Computed values

| crystal | system | theory | remark | result |
|---|---|---|---|---|
| ZrSSe(Se-Zr-S)/ZrS2 in AbC CbA stacking, ZrSSe on top and its atoms listed from the bottom | anion positions in capital letters, lowest plane first, strained to remove the lattice mismatch | HSE06-D3(BJ) on r²SCAN+rVV10 geometries | not checked against measurements; sensitive to the layer spacing, which this method didn't relax | energy relative to AbC AcB stacking 105.91 meV per unit cell |
| bilayer of ZrSSe (S-Zr-Se from the bottom) in AbC CbA stacking | stacking order: bottom → top, anions: uppercase | rev-vdW-DF2 | not checked against measurements; sensitive to the choice of valence shells | energy relative to AbC AcB stacking 61.18 meV per unit cell; interlayer spacing between the facing atomic planes 3.517 Å |
| an antiparallel bilayer of MgCl2 on SnS2 midway between AbC AcB and AbC BaC stacking | sites lettered from the bottom, anions in capitals, strained to a common lattice | DFT-LDA | not checked against measurements | energy relative to AbC AcB stacking 11.29 meV per unit cell; interlayer spacing between the facing atomic planes 3.097 Å; electrostatic potential step (vacuum above minus below) 108.7 mV |
| SnSSe(S-Sn-Se)/SnS2 in AbC CbA stacking, SnSSe on top and its atoms listed from the bottom | anion positions in capital letters, lowest plane first, strained to remove the lattice mismatch | HSE06-D3(BJ) on r²SCAN+rVV10 geometries | not checked against measurements; sensitive to the layer spacing, which this method didn't relax | energy relative to AbC AcB stacking 115.15 meV per unit cell |
| antiparallel bilayer of CdI2-type PbCl2 in AbC CbA stacking | stacking order: bottom → top, anions: uppercase | optB86b-vdW | not checked against measurements | energy relative to AbC AcB stacking 99.41 meV per unit cell; interlayer spacing between the facing atomic planes 3.623 Å |
| an antiparallel bilayer of MgCl2 on PtSe2 with its upper layer shifted 5/12 of the cell's long diagonal from AbC CbA stacking | sites lettered from the bottom, anions in capitals, strained to a common lattice, AbC AcB is at 1/3 | r²SCAN+rVV10 | not checked against measurements | energy relative to AbC AcB stacking 6.36 meV per unit cell; interlayer spacing between the facing atomic planes 3.275 Å; electrostatic potential step (vacuum above minus below) 161.1 mV |
| antiparallel bilayer of CdI2-type ZnBr2 on SnS2 with its upper layer shifted 5/6 of the cell's long diagonal from AbC CbA stacking | heterostructure strained to a common lattice, labels start at the bottom plane, capital letters mark anions, AbC AcB stacking sits at 1/3 | r²SCAN+rVV10 | not checked against measurements | energy relative to AbC AcB stacking 38.41 meV per unit cell; interlayer spacing between the facing atomic planes 3.558 Å; electrostatic potential step (vacuum above minus below) 42.9 mV |
| AP-stacked CdCl2-on-HfSe2 bilayer at 50% of the way from AbC AcB to AbC BaC stacking | anion positions in capital letters, lowest plane first, strained to remove the lattice mismatch | r²SCAN+rVV10 | not checked against measurements | energy relative to AbC AcB stacking 16.64 meV per unit cell; interlayer spacing between the facing atomic planes 3.225 Å; electrostatic potential step (vacuum above minus below) 51.2 mV |
| ZrSSe(S-Zr-Se)/ZrSe2 in AbC CbA stacking, ZrSSe on top and its atoms listed from the bottom | anion positions in capital letters, lowest plane first, strained to remove the lattice mismatch | DFT-LDA | not checked against measurements; rough, as the gap is nearly or fully closed | energy relative to AbC AcB stacking 49.02 meV per unit cell; interlayer spacing between the facing atomic planes 3.355 Å; electrostatic potential step (vacuum above minus below) -133.3 mV |
| a bilayer of PtSSe (Se-Pt-S from the bottom) on HfS2 with its upper layer shifted 1/6 of the cell's long diagonal from AbC CbA stacking | sites lettered from the bottom, anions in capitals, strained to a common lattice, AbC AcB is at 1/3 | r²SCAN+rVV10 | not checked against measurements | energy relative to AbC AcB stacking 46.66 meV per unit cell; interlayer spacing between the facing atomic planes 3.449 Å; electrostatic potential step (vacuum above minus below) -646.3 mV |
| PtSSe(Se-Pt-S)/PtSe2 in AbC CbA stacking, PtSSe on top and its atoms listed from the bottom | anion positions in capital letters, lowest plane first, strained to remove the lattice mismatch | optB86b-vdW | not checked against measurements; sensitive to the choice of valence shells | energy relative to AbC AcB stacking 115.02 meV per unit cell; interlayer spacing between the facing atomic planes 3.764 Å |
| AbC BaC-stacked PtSSe on SnS2, with PtSSe ordered Se-Pt-S from the bottom | anion positions in capital letters, lowest plane first, strained to remove the lattice mismatch | rev-vdW-DF2 | not checked against measurements; sensitive to the choice of valence shells | energy relative to AbC AcB stacking 13.17 meV per unit cell; interlayer spacing between the facing atomic planes 3.006 Å |